formula & symmetry & case & theory & remark & result \\
\hline
amorphous indium-gallium oxide (1:1 In:Ga) & - & Ga atom (bonded to 4 O; 3.69 Å from the defect) at an O vacancy (charge 0; the missing O was bonded to 2 In and 1 Ga; nearest metals In at 1.6 Å, In at 1.8 Å, Ga at 2.2 Å, Ga at 3.6 Å and Ga at 3.7 Å) & r2SCAN & not checked against measurements; a learned potential made the glass; with the core hole its sign may differ & Ga 1s BE shift (initial state only) vs. mean Ga BE of the defect-free film 0.06 eV; initial-state Ga 1s core-level shift (CLS) from the same atom's binding energy in the pristine structure -0.11 eV \\
amorphous HfO2 on amorphous In2O3 & - & mean line of the regular O atoms inside the amorphous HfO2 in a stack & PBEsol ΔSCF on HSE06 geometries & one small model of the interface; includes this model's interface dipole & ΔE_B(O 1s) referenced to the average line position inside the a-In2O3 layer 0.23 eV \\
(-111)-oriented monoclinic HfO2 after surface hydroxylation (2.3 × 10¹⁴ terminal and 2.3 × 10¹⁴ bridging OH groups/cm²) & - & surface O atom (bonded to Hf, and to Hf of the adsorbate; accepting an H bond from O; level with the adsorbate-free surface's top heavy atom) beside the adsorbed product of the step O-H* + Hf(OiPr)4 → O-Hf(OiPr)3* + iPrOH, adsorbed at an areal density of 0.76/nm² & HSE06 ΔSCF on r²SCAN+rVV10 geometries & its lab check passed, but had no case like this; the product may have lower forms & O 1s binding energy (referenced to the vacuum level of the adsorbate-free surface, calibrated to one measured line) 534.94 eV; E_B(O 1s) − E_B(substrate O 1s) -0.25 eV \\
dissociative electron attachment to gas-phase TiOF2 yielding TiF2⁻ + O & - & - & ωB97M-V//ωB97X-D3(BJ) & not checked against measurements; unsure, as CCSD(T) disagrees & 0 K thermochemical limit for the reaction 5.43 eV \\
atomic fluorine on hydrogen-terminated germanium (110) with one hydrogen per top-layer germanium atom & - & coverage 0.74 per nm², reacted: HF (with H from the surface, unbound) & ωB97M-V//r²SCAN+rVV10 & not checked against measurements; other products may be lower & adsorption energy of the reacted state relative to the gas-phase molecule (negative if exothermic) -2.83 eV \\
4H-SiC & P63mc & interstitial Ti, 4H polytype, charge +3, spin 1/2, about Cs symmetry, nucleus: Si with 4 C at 1.84 to 1.97 Å and 1 Ti at 2.54 Å, 2.54 Å from the atom with the most spin & PBEsol on HSE06 geometries & a mean over unlike nuclei or directions & local spin population from Voronoi analysis 0.026 electrons \\
W solute at the Σ5(210)[001] STGB in fcc Cu & - & solute replacing Cu at 2.6 Å from the GB plane, coverage of 1 atom per 0.86 nm² & r2SCAN & this method missed its lab check & solute segregation energy, referenced to a substitutional site in bulk Cu (negative values favour segregation) -0.19 eV \\
amorphous In2O3 & - & In atom (bonded to 6 O; 2.87 Å from the defect) at an O vacancy holding two H (charge 0; as two H on metals; the missing O was bonded to 4 In; nearest metals In at 2.0 Å, In at 2.2 Å, In at 2.3 Å, In at 2.6 Å and In at 3.7 Å) & HSE06 on r²SCAN geometries & such values missed their lab check, which had only other elements; a learned potential made the glass & ¹¹⁵In quadrupole coupling C_Q (eQV_zz/h) 162 MHz \\
isolated B⁰–Y⁰ atom pair & - & head-on impact, CM-frame energies, lowest electronic state obtained & scalar-relativistic Hartree-Fock & not checked against measurements & internuclear separation at closest approach for E = 1 eV 1.753 Å; internuclear separation at closest approach for E = 3 eV 1.624 Å; internuclear separation at closest approach for E = 10 eV 1.327 Å; internuclear separation at closest approach for E = 30 eV 1.065 Å; internuclear separation at closest approach for E = 100 eV 0.810 Å; internuclear separation at closest approach for E = 300 eV 0.578 Å \\
SiCl3N(CH3)2* → SiCl2N(CH3)2* + Cl* on the Si-terminated NbSi2(10-12) surface & - & - & optB88-vdW//rev-vdW-DF2 & the same calculation in rev-vdW-DF2 missed its lab check & energy barrier for the surface reaction from the adsorbed initial state 0.62 eV; transition-state energy referenced to the vapor-phase reactant -0.22 eV \\
the gas-phase dissociation ZrCpMe2⁻ → ZrCpMe⁻ + CH3 & - & - & ωB97M-V//ωB97X-D3(BJ) & not checked against measurements; a ground state's spin is unsure & reaction energy for dissociation at 0 K 2.97 eV \\
amorphous indium-gallium oxide (3:1 In:Ga) & - & In atom (bonded to 5 O; 3.88 Å from the defect) at an O vacancy (charge +2; the missing O was bonded to 3 In; nearest metals In at 2.2 Å, In at 2.3 Å, In at 2.3 Å, In at 3.6 Å and In at 3.6 Å) & HSE06 on r²SCAN geometries & such values missed their lab check, which had only other elements; a learned potential made the glass & ¹¹⁵In quadrupole coupling C_Q (eQV_zz/h) -333 MHz \\
gas-phase ion-pair formation e⁻ + Me2C=CH2 → CH3C(CH2)2⁺ + H⁻ + e⁻ & - & parent molecule: isobutene & B2GP-PLYP-D3(BJ)//ωB97X-D3(BJ) & not checked against measurements & 0 K thermochemical limit for the reaction 10.95 eV \\
reaction Ni(iPr-amd)* → Ni(CH3CH(CH3)NC(CH3)NC(CH3)CH3)* + H* on Al/Ni-terminated NiAl(110) & - & iPr-amd: N,N'-diisopropylacetamidinate & harmonic transition-state theory on optB88-vdW//rev-vdW-DF2 & the same calculation in rev-vdW-DF2 missed its lab check on barriers & log10 k_f(200 °C) in s⁻¹ 0.3; log10 k_f(300 °C) in s⁻¹ 2.6; log10 k_f(400 °C) in s⁻¹ 4.3; log10 of the reverse reaction rate per site in s⁻¹ at unit coverages and 300 °C 7.0 \\
polar orthorhombic (Pca21) ZrO2 with K on 6.25% of the cation sites and compensating vacancies on 4.69% of the O sites & - & stress-free, one quasi-random Zr30K2O61 cell & r²SCAN+rVV10 & a more distorted form of the stress-free polar phase is lower & mean Born effective charge on K atoms 1.24 e; mean Born effective charge on Zr atoms 5.29 e; mean Born effective charge on O atoms -2.64 e \\
reaction Ti(CH3)2Cp2* → Ti(CH3)2(Cp)* + (Cp)* on Si-terminated C54-TiSi2(111) & - & - & r²SCAN+rVV10//rev-vdW-DF2 & the same calculation in rev-vdW-DF2 missed its lab check; a much lower path may exist; DFT didn't follow the whole path & energy barrier for the surface reaction from the adsorbed initial state 1.20 eV; transition-state energy referenced to the vapor-phase reactant 0.50 eV \\
bare Ru(0001) & - & surface Ru atom (bonded to 9 Ru, and to N of the adsorbate; 0.1 Å above the adsorbate-free surface's top heavy atom) beside intact adsorbed NF3, coverage 0.99 per nm² & r²SCAN on r²SCAN+rVV10 geometries & at best metastable, as a reacted form is lower & ground-state Bader charge of Ru 0.07 e; q_Bader(Ru) with the core hole (hole charge included) -0.21 e \\
Si & Fd-3m & ordered alloy with B on 1 of 32 Si sites, cell formula Si31B, SG I-43m, charge 0, shear plane (111), shear direction [11-2], other σ_ij = 0 & r2SCAN & - & strain energy at 21% shear strain 128.6 meV per atom; strain energy at 24.5% shear strain 166.9 meV per atom; strain energy at 28% shear strain 206.4 meV per atom; strain energy at 31.5% shear strain 248.3 meV per atom; strain energy at 35% shear strain 290.5 meV per atom \\
the gas-phase dissociative ionization e⁻ + TiMeCl → TiMe⁺ + Cl + 2 e⁻ & - & - & ωB97M-V//ωB97X-D3(BJ) & not checked against measurements & 0 K thermochemical limit for the reaction 11.24 eV \\
isolated Li⁰–As⁰ atom pair & - & lowest-energy electronic solution found & scalar-relativistic r²SCAN & - & HOMO energy at 0.1 Å -9.06 eV; HOMO energy at 0.125 Å -8.91 eV; HOMO energy at 0.15 Å -8.74 eV; HOMO energy at 0.2 Å -8.51 eV; HOMO energy at 0.25 Å -8.44 eV; HOMO energy at 0.3 Å -8.40 eV \\
gas-phase DEA reaction AsO2 + e⁻ → AsO + O⁻ & - & - & PBE0-D3(BJ)//ωB97X-D3(BJ) & not checked against measurements & 0 K thermochemical limit for the reaction 2.25 eV \\
amorphous gallium-zinc oxide (1:2 Ga:Zn) & - & Zn atom (neighbours O at 1.92, 2.00, 2.02 and 2.04 Å; nearest metal Zn at 2.74 Å; 2.19 Å from the defect) at an O vacancy (charge +1; the missing O was bonded to 1 Ga and 3 Zn; nearest metals Zn at 1.6 Å, Zn at 1.9 Å, Zn at 2.2 Å, Ga at 3.2 Å and Zn at 3.2 Å) & r2SCAN & a learned potential made the glass; this form is never the stable one in HSE06 & s-projected atomic spin population (PAW sphere) 0.004 electrons; p-orbital spin population in the atom's PAW sphere 0.006 electrons; d spin density integrated over the atom's PAW sphere 0.014 electrons \\
bare Mo(110) & - & O atom (in C10H14CuO4; bonded to C, and to 2 Mo of the surface; O-C 1.32 Å, O-surface Mo 2.17 to 2.22 Å) of the adsorbed product of the step Cu(acac)2 → Cu(acac)* + acac*, coverage 0.89 per nm² & PBEsol ΔSCF on r²SCAN+rVV10 geometries & not checked against measurements; the product may have lower forms & O 1s binding energy shift relative to O bonded to 2 H in gas-phase H2O, with the work function of the adsorbate-free surface added -2.82 eV \\
CoSi2 & Fm-3m & fluorite-type structure, under a constant hydrostatic pressure of 4 GPa, in tension along [100], other stresses relaxed, stress and strain counted from the hydrostatic state & r2SCAN & run without spin, though a magnetic state lies lower at the highest stress; past the first instability in r2SCAN & lateral strain ε_lat normal to the plane containing the load axis and [010] at 45% longitudinal tensile strain -9.5 %; lateral strain ε_lat normal to the plane containing the load axis and [010] at 47.5% longitudinal tensile strain -9.7 %; lateral strain ε_lat normal to the plane containing the load axis and [010] at 50% longitudinal tensile strain -9.9 %; lateral strain ε_lat normal to the plane containing the load axis and [010] at 52.5% longitudinal tensile strain -10.1 %; lateral strain ε_lat normal to the plane containing the load axis and [010] at 55% longitudinal tensile strain -10.3 %; lateral strain ε_lat normal to the plane containing the load axis and [010] at 57.5% longitudinal tensile strain -10.4 % \\
gas-phase dissociative electron attachment e⁻ + CH2=C=O → CH2C⁻ + O & - & parent molecule: ketene & B2GP-PLYP-D3(BJ)//ωB97X-D3(BJ) & not checked against measurements & 0 K thermochemical limit for the reaction 6.82 eV \\
wurtzite GaN with B on 4.17% of the cation sites & - & (0001) film at 0% biaxial strain, one quasi-random Ga46B2N48 cell & r²SCAN+rVV10 & - & density (ρ) 6.116 g/cm3; effective IR-active phonon frequency for E ⊥ c 562 1/cm; ω_eff,∥ of the polar phonons (∥ c) 541 1/cm \\
amorphous indium gallium zinc oxide with an atomic ratio of In:Ga:Zn = 4:2:3 & - & Ga atom (bonded to 5 O; 3.15 Å from the defect) at interstitial H (charge -1; as a hydroxyl; nearest metals Ga at 2.3 Å, Zn at 2.5 Å, Zn at 2.5 Å, Zn at 2.5 Å and Ga at 2.6 Å) & LAK on r²SCAN geometries & such values missed their lab check; a learned potential made the glass; it may ionize in a larger cell; metals trap two of the electrons, and in HSE06 such forms are almost never as stable as charge +1 & ⁷¹Ga quadrupole coupling C_Q (eQV_zz/h) 26.7 MHz \\
monoclinic hafnium zirconium oxide HfZrO4 & Pc & Ga_Hf defect, spin magnetic moments of 0 and 1 μB in charge states -1 and -2, respectively & HISS & one charge is never the lowest (negative U); the host also self-traps holes; such values missed their lab check & vertical transition energy for radiative hole capture, initial charge state -2 4.60 eV \\
gas-phase reaction cyclo[CH2CH2CH2CH2CH2CH2CH2CH2] → cyclo[CH2CH2CH2CH2CH2CH2CHCH] + H2 & - & - & RPBE//PBE0-D3(BJ) & not checked against measurements & molar reaction enthalpy at 298 K 93.6 kJ/mol \\
β-Si3N4 & - & vanadium-on-Si substitution & DD-RSH-CAM & this method missed its lab check on levels & zero-phonon line energy E_ZPL for capture of an electron by the defect with charge 0 4.09 eV; lattice reorganization energy λ (e⁻ capture, initial q = 0) 0.89 eV; mean energy of the phonons coupled to electron capture by a center of charge 0 115 meV; lower bound on the HR factor for electron capture at charge 0 7.8; classical energy barrier to non-radiative electron capture by the defect in charge state 0 2.86 eV; luminescence band maximum for radiative capture of an electron by the defect with charge 0 3.20 eV \\
w-AlN & - & Ge_Al-V_Al associate, in the lowest-energy configuration along its migration path & HSE06 & a rival form or path lies close; not checked against measurements & lowest of the three principal elastic dipole components, charge -2, Fermi level pinned to the VBM (positive = lattice dilation) -7.3 eV; intermediate principal value of the elastic dipole tensor (positive = expansive) for charge state -2, Fermi level at the VBM 16.7 eV; largest eigenvalue of the defect force-dipole tensor at charge -2, with the Fermi level at the valence band edge (positive when the defect expands the lattice) 16.9 eV \\
W_i in amorphous W36Si14N50 & - & relaxed from the largest voids, site-averaged & PBEsol on r²SCAN geometries & the same calculation in r2SCAN missed its lab check; a learned potential made the glass; the glass settled further at some sites; other atoms move most in some hops; single hops understate the barrier to diffusion & migration barrier of the lowest-energy single hop, relative to its starting site 1.87 eV; saddle-point solution energy of the lowest-barrier hop vs. bulk W 2.04 eV \\